First-principles data

Task: estimate the DFT (r2SCAN) result for Hf3SnO8 in No. 1.
Answer: theoretical energy gap 4.27 eV

Task: estimate the DFT (PBEsol) result for Sc3P2 in No. 62.
Answer: K_0 103 GPa